Computed values

Formula  Case  Theory  Remark  Result
Zn at the (11-23)[1-100] symmetric tilt grain boundary in hcp Ru  one solute atom per 0.83 nm²  RPBE  only its sign in r2SCAN was checked against measurements  Rice-Wang embrittlement energy per solute atom, signed negative for embrittlers and positive for cohesion enhancers, solute at its lowest-energy site on either fracture surface -0.96 eV
P on Mo sites at the (211) twin boundary in C11b MoSi2  one solute atom per 0.85 nm²  RPBE  not checked against measurements  Rice-Wang embrittlement energy per solute atom, signed negative for embrittlers and positive for cohesion enhancers, solute at its lowest-energy site on either fracture surface -2.43 eV
sigma-5 (310)[001] symmetric tilt grain boundary in fcc Cu with Mn impurity  one solute atom per 0.81 nm²  DFT (PBEsol)  only its sign in r2SCAN was checked against measurements  Rice-Wang change in work of separation per solute atom, solute left in its as-cleaved position (negative if embrittling) 0.49 eV
substitutional Co on the Ni site at the Σ3 (112)[1-10] symmetric tilt grain boundary of CsCl-type NiAl  one solute atom per 0.80 nm²  r2SCAN meta-GGA  not checked against measurements  Rice-Wang embrittlement energy per solute atom, signed negative for embrittlers and positive for cohesion enhancers, solute at its lowest-energy site on either fracture surface -0.05 eV; change in the Griffith work of interfacial separation due to the solute (most stable site on either fracture surface) -0.01 J m⁻²; fracture-surface segregation energy, lowest over the sites of both surfaces, relative to substitutional solute in bulk NiAl (negative = attractive) -0.09 eV